Calculated properties

Crystal	Space group	Case	Method	Result
C3NTi4	R-3m	(0001)-plane biaxial strain: -1.2%	DFT (PBEsol)	electronic density of states near the Fermi level (within about 0.2 eV) 0.217 states/eV per atom; strain energy per atom 5.639 meV atom⁻¹; average in-plane stress (tensile positive) -7.619 GPa
MoNTa	P4/nmm	-	DFT-LDA	electronic density of states near the Fermi level (within about 0.2 eV) 0.253 states/eV per atom